Relaxed structures from a DFT study of atomic Si on the Cu(110) surface; 1.8 Si atoms/nm²

They can include metastable forms, forms that only their symmetry keeps from distorting, and reference structures, such as a clean host or a free molecule. Many lattices were held, and may come from another functional. Learned potentials proposed many of the starting structures, and made any amorphous part.

A slab (54 Cu and 1 Si atoms), relaxed in rev-vdW-DF2 with the first 18 atoms held:
55
Lattice="7.6515 0 0 -2.5505 7.2139 0 0 0 23.7" pbc="T T F"
Cu 0 0 5.5
Cu 3.401 1.202 5.5
Cu -0.85 2.405 5.5
Cu 2.551 3.607 5.5
Cu -1.7 4.809 5.5
Cu 1.7 6.012 5.5
Cu 5.526 0.601 6.775
Cu 1.275 1.803 6.775
Cu 4.676 3.006 6.775
Cu 0.425 4.208 6.775
Cu 3.826 5.41 6.775
Cu -0.425 6.613 6.775
Cu 0 0 8.05
Cu 3.401 1.202 8.05
Cu -0.85 2.405 8.05
Cu 2.551 3.607 8.05
Cu -1.7 4.809 8.05
Cu 1.7 6.012 8.05
Cu 5.526 0.6 9.33
Cu 1.275 1.803 9.309
Cu 4.676 3.006 9.33
Cu 0.425 4.209 9.333
Cu 3.826 5.41 9.329
Cu -0.425 6.612 9.333
Cu 3.403 1.203 10.608
Cu 6.799 2.404 10.608
Cu 2.552 3.61 10.612
Cu -1.699 4.812 10.621
Cu 1.699 6.009 10.621
Cu 5.099 7.211 10.612
Cu 1.275 1.803 11.839
Cu 5.525 0.596 11.892
Cu 4.677 3.01 11.892
Cu 0.424 4.206 11.903
Cu 3.826 5.41 11.899
Cu -0.424 6.615 11.903
Cu 3.421 1.203 13.166
Cu 6.781 2.404 13.166
Cu 2.567 3.621 13.169
Cu 5.949 4.81 13.185
Cu 1.702 6.01 13.185
Cu 5.084 7.199 13.169
Cu 1.276 1.803 14.31
Cu 5.518 0.607 14.498
Cu 4.684 3 14.498
Cu 0.424 4.211 14.501
Cu 3.826 5.41 14.509
Cu -0.424 6.609 14.501
Cu 0.013 0.013 15.713
Cu 3.381 1.209 15.712
Cu -0.831 2.399 15.712
Cu 2.538 3.594 15.712
Cu 5.933 4.802 15.667
Cu 1.719 6.019 15.667
Si 1.275 1.804 16.689

A slab (54 Cu and 1 Si atoms), relaxed in rev-vdW-DF2 with the first 18 atoms held:
55
Lattice="7.6515 0 0 -2.5505 7.2139 0 0 0 23.7" pbc="T T F"
Cu 0 0 5.5
Cu 3.401 1.202 5.5
Cu -0.85 2.405 5.5
Cu 2.551 3.607 5.5
Cu -1.7 4.809 5.5
Cu 1.7 6.012 5.5
Cu 5.526 0.601 6.775
Cu 1.275 1.803 6.775
Cu 4.676 3.006 6.775
Cu 0.425 4.208 6.775
Cu 3.826 5.41 6.775
Cu -0.425 6.613 6.775
Cu 0 0 8.05
Cu 3.401 1.202 8.05
Cu -0.85 2.405 8.05
Cu 2.551 3.607 8.05
Cu -1.7 4.809 8.05
Cu 1.7 6.012 8.05
Cu 5.527 0.6 9.323
Cu 1.271 1.802 9.328
Cu 4.68 3.004 9.321
Cu 0.423 4.208 9.325
Cu 3.828 5.414 9.329
Cu -0.427 6.608 9.328
Cu 0.001 0.001 10.619
Cu 3.398 1.196 10.598
Cu 6.8 2.402 10.62
Cu 2.551 3.61 10.593
Cu 5.949 4.806 10.616
Cu 1.7 6.006 10.61
Cu 5.534 0.599 11.871
Cu 1.266 1.804 11.883
Cu 4.682 3.004 11.862
Cu 0.408 4.195 11.882
Cu 3.843 5.416 11.903
Cu -0.437 6.602 11.9
Cu 3.385 1.171 13.128
Cu 2.56 3.626 13.116
Cu 1.695 6.006 13.141
Cu 0.018 0.01 13.187
Cu -1.683 4.811 13.187
Cu -0.843 2.397 13.251
Cu 5.484 0.548 14.393
Cu 1.37 1.808 14.43
Cu 4.617 3.015 14.373
Cu 0.481 4.236 14.414
Cu 3.918 5.444 14.537
Cu -0.497 6.594 14.58
Cu 1.693 5.996 15.644
Cu -0.104 0.302 15.701
Cu 3.467 1.221 15.704
Cu 2.568 3.629 15.657
Cu 6.053 4.507 15.701
Si 5.792 2.055 16.201
Cu 0.293 2.809 16.385

A slab (54 Cu and 1 Si atoms), relaxed in rev-vdW-DF2 with the first 18 atoms held:
55
Lattice="7.6515 0 0 -2.5505 7.2139 0 0 0 23.7" pbc="T T F"
Cu 0 0 5.5
Cu 3.401 1.202 5.5
Cu -0.85 2.405 5.5
Cu 2.551 3.607 5.5
Cu -1.7 4.809 5.5
Cu 1.7 6.012 5.5
Cu 5.526 0.601 6.775
Cu 1.275 1.803 6.775
Cu 4.676 3.006 6.775
Cu 0.425 4.208 6.775
Cu 3.826 5.41 6.775
Cu -0.425 6.613 6.775
Cu 0 0 8.05
Cu 3.401 1.202 8.05
Cu -0.85 2.405 8.05
Cu 2.551 3.607 8.05
Cu -1.7 4.809 8.05
Cu 1.7 6.012 8.05
Cu 5.528 0.604 9.329
Cu 1.274 1.803 9.326
Cu 4.676 3.007 9.325
Cu 0.423 4.208 9.326
Cu 3.827 5.41 9.324
Cu -0.427 6.61 9.321
Cu 7.65 0 10.613
Cu 3.402 1.204 10.602
Cu -0.848 2.406 10.616
Cu 2.547 3.606 10.614
Cu 5.948 4.81 10.612
Cu 1.703 6.011 10.599
Cu 5.529 0.602 11.887
Cu 1.275 1.807 11.897
Cu 4.673 3.009 11.882
Cu 0.424 4.211 11.892
Cu 3.823 5.404 11.888
Cu -0.42 6.612 11.857
Cu 3.415 1.22 13.147
Cu 6.792 2.411 13.158
Cu 2.545 3.606 13.175
Cu 5.94 4.802 13.157
Cu 1.715 6.004 13.15
Cu 5.092 7.208 13.17
Cu -0.409 6.62 14.35
Cu 5.504 0.588 14.492
Cu 1.261 1.781 14.511
Cu 4.68 3.028 14.481
Cu 0.407 4.19 14.487
Cu 3.802 5.429 14.522
Cu 2.536 3.617 15.643
Si 7.551 0.004 15.681
Cu 3.424 1.243 15.663
Cu 6.787 2.365 15.678
Cu 5.939 4.84 15.685
Cu 1.609 6.022 15.692
Cu -0.6 6.808 16.728

A slab (54 Cu and 1 Si atoms), relaxed in rev-vdW-DF2 with the first 18 atoms held:
55
Lattice="7.6515 0 0 -2.5505 7.2139 0 0 0 23.7" pbc="T T F"
Cu 0 0 5.5
Cu 3.401 1.202 5.5
Cu -0.85 2.405 5.5
Cu 2.551 3.607 5.5
Cu -1.7 4.809 5.5
Cu 1.7 6.012 5.5
Cu 5.526 0.601 6.775
Cu 1.275 1.803 6.775
Cu 4.676 3.006 6.775
Cu 0.425 4.208 6.775
Cu 3.826 5.41 6.775
Cu -0.425 6.613 6.775
Cu 0 0 8.05
Cu 3.401 1.202 8.05
Cu -0.85 2.405 8.05
Cu 2.551 3.607 8.05
Cu -1.7 4.809 8.05
Cu 1.7 6.012 8.05
Cu 5.526 0.602 9.327
Cu 1.273 1.802 9.323
Cu 4.674 3.008 9.324
Cu 0.425 4.208 9.344
Cu 3.827 5.408 9.324
Cu -0.423 6.613 9.323
Cu 3.407 1.204 10.598
Cu -0.848 2.409 10.606
Cu 2.549 3.609 10.607
Cu -1.698 4.805 10.607
Cu 1.7 6.006 10.606
Cu 5.095 7.209 10.597
Cu 5.527 0.6 11.887
Cu 1.279 1.791 11.861
Cu 4.678 3.006 11.885
Cu 0.426 4.207 11.933
Cu 3.825 5.405 11.885
Cu -0.428 6.621 11.861
Cu 3.394 1.198 13.147
Cu 2.549 3.602 13.147
Cu -1.698 4.807 13.147
Cu -2.542 7.21 13.146
Cu -0.842 2.413 13.154
Cu 1.695 5.998 13.154
Cu 5.528 0.597 14.395
Cu 1.284 1.795 14.469
Cu 4.661 3.004 14.482
Cu 3.843 5.403 14.482
Cu -0.432 6.613 14.468
Si 0.428 4.203 14.574
Cu 2.534 3.609 15.633
Cu -1.679 4.796 15.633
Cu 3.402 1.194 15.662
Cu -0.825 2.413 15.668
Cu 1.677 5.993 15.667
Cu -2.55 7.211 15.662
Cu 5.527 0.597 16.769

A slab (54 Cu and 1 Si atoms), relaxed in rev-vdW-DF2 with the first 18 atoms held:
55
Lattice="7.6515 0 0 -2.5505 7.2139 0 0 0 23.7" pbc="T T F"
Cu 0 0 5.5
Cu 3.401 1.202 5.5
Cu -0.85 2.405 5.5
Cu 2.551 3.607 5.5
Cu -1.7 4.809 5.5
Cu 1.7 6.012 5.5
Cu 5.526 0.601 6.775
Cu 1.275 1.803 6.775
Cu 4.676 3.006 6.775
Cu 0.425 4.208 6.775
Cu 3.826 5.41 6.775
Cu -0.425 6.613 6.775
Cu 0 0 8.05
Cu 3.401 1.202 8.05
Cu -0.85 2.405 8.05
Cu 2.551 3.607 8.05
Cu -1.7 4.809 8.05
Cu 1.7 6.012 8.05
Cu 5.525 0.603 9.323
Cu 1.274 1.804 9.323
Cu 4.677 3.002 9.34
Cu 0.422 4.208 9.326
Cu 3.829 5.412 9.319
Cu -0.426 6.613 9.325
Cu 0.004 0.004 10.602
Cu 3.399 1.202 10.612
Cu -0.85 2.407 10.615
Cu 2.55 3.605 10.594
Cu 5.949 4.805 10.61
Cu 1.697 6.016 10.592
Cu 3.829 5.424 11.848
Cu 5.545 0.601 11.878
Cu 1.265 1.798 11.891
Cu 4.683 3.009 11.907
Cu 0.417 4.211 11.878
Cu -0.44 6.602 11.886
Cu 3.404 1.205 13.145
Cu 2.548 3.582 13.121
Cu 1.71 6.038 13.117
Cu -0.847 2.418 13.174
Cu 5.938 4.793 13.227
Cu -2.54 7.212 13.171
Cu 0.501 4.225 14.409
Cu 3.769 5.436 14.378
Cu -0.385 6.633 14.406
Si 4.639 2.933 14.457
Cu 5.633 0.644 14.565
Cu 1.176 1.771 14.558
Cu 3.39 1.186 15.629
Cu 2.563 3.592 15.642
Cu -0.948 2.725 15.69
Cu 1.731 6.021 15.658
Cu -2.437 6.938 15.703
Cu 4.875 4.43 16.269
Cu -0.531 5.23 16.374

A slab (54 Cu and 1 Si atoms), relaxed in rev-vdW-DF2 with the first 18 atoms held:
55
Lattice="7.6515 0 0 -2.5505 7.2139 0 0 0 23.7" pbc="T T F"
Cu 0 0 5.5
Cu 3.401 1.202 5.5
Cu -0.85 2.405 5.5
Cu 2.551 3.607 5.5
Cu -1.7 4.809 5.5
Cu 1.7 6.012 5.5
Cu 5.526 0.601 6.775
Cu 1.275 1.803 6.775
Cu 4.676 3.006 6.775
Cu 0.425 4.208 6.775
Cu 3.826 5.41 6.775
Cu -0.425 6.613 6.775
Cu 0 0 8.05
Cu 3.401 1.202 8.05
Cu -0.85 2.405 8.05
Cu 2.551 3.607 8.05
Cu -1.7 4.809 8.05
Cu 1.7 6.012 8.05
Cu 5.529 0.598 9.328
Cu 1.272 1.799 9.322
Cu 4.677 3.009 9.321
Cu 0.421 4.209 9.328
Cu 3.825 5.412 9.329
Cu -0.422 6.613 9.326
Cu 3.398 1.211 10.591
Cu 6.801 2.404 10.603
Cu 2.55 3.593 10.588
Cu -1.701 4.813 10.605
Cu 1.701 6.01 10.612
Cu -2.545 7.212 10.613
Cu 5.524 0.595 11.886
Cu 1.277 1.799 11.889
Cu 4.673 3.002 11.876
Cu 0.429 4.209 11.885
Cu 3.815 5.409 11.882
Cu -0.409 6.612 11.887
Cu 6.792 2.386 13.144
Cu 5.927 4.798 13.145
Si 1.714 6.012 13.143
Cu 3.408 1.193 13.159
Cu 2.558 3.607 13.156
Cu -2.529 7.21 13.154
Cu 0.427 4.189 14.389
Cu 5.523 0.58 14.47
Cu 1.287 1.788 14.486
Cu 4.674 2.994 14.462
Cu 3.83 5.392 14.47
Cu -0.41 6.608 14.475
Cu 5.948 4.793 15.647
Cu 1.717 5.987 15.646
Cu 5.102 7.191 15.621
Cu 3.422 1.199 15.66
Cu 6.788 2.379 15.652
Cu 2.578 3.585 15.692
Cu 0.433 4.185 16.763

A slab (54 Cu and 1 Si atoms), relaxed in rev-vdW-DF2 with the first 18 atoms held:
55
Lattice="7.6515 0 0 -2.5505 7.2139 0 0 0 23.7" pbc="T T F"
Cu 0 0 5.5
Cu 3.401 1.202 5.5
Cu -0.85 2.405 5.5
Cu 2.551 3.607 5.5
Cu -1.7 4.809 5.5
Cu 1.7 6.012 5.5
Cu 5.526 0.601 6.775
Cu 1.275 1.803 6.775
Cu 4.676 3.006 6.775
Cu 0.425 4.208 6.775
Cu 3.826 5.41 6.775
Cu -0.425 6.613 6.775
Cu 0 0 8.05
Cu 3.401 1.202 8.05
Cu -0.85 2.405 8.05
Cu 2.551 3.607 8.05
Cu -1.7 4.809 8.05
Cu 1.7 6.012 8.05
Cu 5.531 0.601 9.331
Cu 1.272 1.814 9.311
Cu 4.676 3.005 9.328
Cu 0.429 4.197 9.311
Cu 3.821 5.411 9.331
Cu -0.425 6.612 9.324
Cu 3.396 1.196 10.606
Cu -0.843 2.405 10.613
Cu 2.544 3.606 10.613
Cu -1.697 4.814 10.606
Cu 1.686 6.015 10.605
Cu -2.536 7.21 10.605
Cu 5.545 0.607 11.878
Cu 1.279 1.8 11.892
Cu 4.676 3.004 11.884
Cu 0.422 4.212 11.892
Cu 3.807 5.404 11.878
Si -0.426 6.611 11.887
Cu 0.004 0 13.145
Cu 3.404 1.203 13.146
Cu 5.947 4.803 13.146
Cu 1.698 6.008 13.145
Cu -0.839 2.408 13.166
Cu 2.541 3.6 13.166
Cu -0.425 6.609 14.385
Cu 5.535 0.591 14.453
Cu 1.273 1.818 14.525
Cu 4.676 3.002 14.457
Cu 0.428 4.187 14.524
Cu 3.818 5.416 14.453
Cu 6.764 2.385 15.645
Cu 2.588 3.621 15.645
Cu 3.43 1.204 15.657
Cu 5.923 4.801 15.657
Cu 1.719 6.018 15.658
Cu 5.083 7.202 15.658
Cu -0.425 6.609 16.758

A slab (54 Cu and 1 Si atoms), relaxed in rev-vdW-DF2 with the first 18 atoms held:
55
Lattice="7.6515 0 0 -2.5505 7.2139 0 0 0 23.7" pbc="T T F"
Cu 0 0 5.5
Cu 3.401 1.202 5.5
Cu -0.85 2.405 5.5
Cu 2.551 3.607 5.5
Cu -1.7 4.809 5.5
Cu 1.7 6.012 5.5
Cu 5.526 0.601 6.775
Cu 1.275 1.803 6.775
Cu 4.676 3.006 6.775
Cu 0.425 4.208 6.775
Cu 3.826 5.41 6.775
Cu -0.425 6.613 6.775
Cu 0 0 8.05
Cu 3.401 1.202 8.05
Cu -0.85 2.405 8.05
Cu 2.551 3.607 8.05
Cu -1.7 4.809 8.05
Cu 1.7 6.012 8.05
Cu 5.526 0.602 9.328
Cu 1.275 1.804 9.325
Cu 4.677 3.004 9.328
Cu 0.426 4.21 9.322
Cu 3.826 5.41 9.325
Cu -0.426 6.61 9.323
Cu 7.651 0 10.61
Cu 3.402 1.202 10.607
Cu 6.801 2.402 10.607
Cu 2.553 3.606 10.609
Cu 5.947 4.806 10.607
Cu 1.706 6.012 10.607
Cu 5.527 0.6 11.891
Cu 1.276 1.802 11.878
Cu 4.678 3.001 11.89
Cu 0.423 4.219 11.867
Cu 3.827 5.408 11.896
Cu -0.422 6.598 11.869
Cu 3.39 1.198 13.158
Cu -0.836 2.401 13.158
Cu 2.545 3.603 13.16
Cu -1.695 4.807 13.162
Cu 1.698 6.005 13.162
Cu -2.542 7.212 13.16
Si 1.277 1.799 14.425
Cu 5.512 0.59 14.468
Cu 4.694 3.001 14.467
Cu 0.424 4.2 14.504
Cu 3.829 5.406 14.472
Cu -0.418 6.604 14.503
Cu 3.436 1.212 15.679
Cu 6.769 2.378 15.682
Cu 2.587 3.61 15.674
Cu 5.926 4.795 15.651
Cu 1.731 6.011 15.652
Cu 5.075 7.198 15.672
Cu 1.28 1.794 16.75
